According to SCAN, tetragonal InBSb₂ in No. 115 (remark: doubtful) has an electronic DOS in a window of about ±0.2 eV centered on the Fermi energy of 0.096 states/eV per atom.